r²SCAN+rVV10 gives Cs2SnI5Br [I4mm] a Sn–Br nearest-neighbor distance of 2.65 Å, a Sn–I nearest-neighbor distance of 2.87 Å and a Cs–I nearest-neighbor distance of 4.05 Å.
r²SCAN predicts that hexagonal Cu₃Ge [P6₃/mmc] has a minimum Cu–Cu interatomic distance of 2.57 Å and a Cu–Ge nearest-neighbor distance of 2.59 Å.
r²SCAN+rVV10 predicts that monoclinic CaLaAuTe₃ [P2₁/m] has an Au–Te nearest-neighbor distance of 2.78 Å, a La–Te nearest-neighbor distance of 3.15 Å and a Ca–Te nearest-neighbor distance of 3.20 Å.
r²SCAN predicts that BaAgIn2Ga [I4mm] has an Ag–Ga nearest-neighbor distance of 2.64 Å, an Ag–In nearest-neighbor distance of 2.87 Å and a Ba–Ga nearest-neighbor distance of 3.53 Å.
r²SCAN gives tetragonal Ca₄LaGa₅ [P4/mmm] a Ca–Ga nearest-neighbor distance of 3.15 Å and a La–Ga nearest-neighbor distance of 3.25 Å.
r²SCAN gives tetragonal Ni₅Ga₂Ge [I4/mmm] a Ni–Ga nearest-neighbor distance of 2.46 Å, a Ni–Ge nearest-neighbor distance of 2.51 Å and a minimum Ni–Ni interatomic distance of 2.51 Å.
r²SCAN+rVV10 gives SrBi2Ta2O9 [Cmc21] a Ta–O nearest-neighbor distance of 1.90 Å, a Bi–O nearest-neighbor distance of 2.05 Å and a Sr–O nearest-neighbor distance of 2.51 Å.
r²SCAN predicts that orthorhombic ordered Ba₀.₅Sr₀.₅Pd [Pmc2₁] has a minimum Pd–Pd interatomic distance of 2.81 Å, a Sr–Pd nearest-neighbor distance of 3.20 Å and a Ba–Pd nearest-neighbor distance of 3.26 Å.
r²SCAN+rVV10 gives monoclinic FrSbCl₄ [C2/m] a Sb–Cl nearest-neighbor distance of 2.42 Å and a Fr–Cl nearest-neighbor distance of 3.50 Å.
r²SCAN predicts that tetragonal Y₃Co₂Cu [P4/mmm] has an Y–Co nearest-neighbor distance of 2.91 Å and an Y–Cu nearest-neighbor distance of 3.01 Å.
r²SCAN+U predicts that monoclinic LiCuMn₂O₆ [Cm] has a Cu–O nearest-neighbor distance of 1.84 Å, a Mn–O nearest-neighbor distance of 1.84 Å and a Li–O nearest-neighbor distance of 1.96 Å.
r²SCAN gives CsVN2 [Fd-3m] a V–N nearest-neighbor distance of 1.80 Å and a Cs–N nearest-neighbor distance of 3.45 Å.
r²SCAN predicts that orthorhombic TlPb₂IrO₈ [Cmmm] has an Ir–O nearest-neighbor distance of 1.94 Å, a Tl–O nearest-neighbor distance of 2.13 Å and a Pb–O nearest-neighbor distance of 2.16 Å.
r²SCAN gives trigonal SrPtRuO₆ [P312] a Ru–O nearest-neighbor distance of 1.93 Å, a Pt–O nearest-neighbor distance of 1.98 Å and a Sr–O nearest-neighbor distance of 2.53 Å.
r²SCAN+rVV10 gives triclinic C₂₈H₂₀Cl₈N₄O₁₀ [P-1] a C–H nearest-neighbor distance of 1.08 Å, an O–N nearest-neighbor distance of 1.22 Å, a minimum C–C interatomic distance of 1.38 Å, a C–O nearest-neighbor distance of 1.43 Å and a C–Cl nearest-neighbor distance of 1.71 Å.
r²SCAN predicts that orthorhombic YMn₂Al₁₀ [Cmcm] has a Mn–Al nearest-neighbor distance of 2.56 Å, a minimum Al–Al interatomic distance of 2.60 Å and an Y–Al nearest-neighbor distance of 3.13 Å.
r²SCAN gives orthorhombic La₂Co₃ [Cmce] a minimum Co–Co interatomic distance of 2.40 Å and a La–Co nearest-neighbor distance of 2.94 Å.
r²SCAN gives tetragonal NiIr₄CuGa₂ [P4/mmm] an Ir–Ga nearest-neighbor distance of 2.57 Å, a Ni–Ir nearest-neighbor distance of 2.57 Å and an Ir–Cu nearest-neighbor distance of 2.59 Å.
r²SCAN gives tetragonal Mn₆CoNi [P4/mmm] a Mn–Co nearest-neighbor distance of 2.60 Å, a minimum Mn–Mn interatomic distance of 2.60 Å and a Mn–Ni nearest-neighbor distance of 2.60 Å.
r²SCAN+rVV10 gives RbAg2IBr2 [P21/m] an Ag–Br nearest-neighbor distance of 2.69 Å, an Ag–I nearest-neighbor distance of 2.90 Å and a Rb–Br nearest-neighbor distance of 3.42 Å.
r²SCAN gives cubic ZrCuZn₂ [F-43m] a Cu–Zn nearest-neighbor distance of 2.70 Å, a Zr–Cu nearest-neighbor distance of 2.70 Å and a Zr–Zn nearest-neighbor distance of 2.70 Å.
r²SCAN predicts that triclinic Cs₂Hg₂F₇ [P-1] has a Hg–F nearest-neighbor distance of 2.04 Å and a Cs–F nearest-neighbor distance of 2.91 Å.
r²SCAN+rVV10 predicts that orthorhombic Fr₂CdSe₂ [Ibam] has a Cd–Se nearest-neighbor distance of 2.69 Å and a Fr–Se nearest-neighbor distance of 3.71 Å.
r²SCAN gives skutterudite Co₂Ge₃Te₃ [R-3] a Co–Ge nearest-neighbor distance of 2.33 Å and a Co–Te nearest-neighbor distance of 2.51 Å.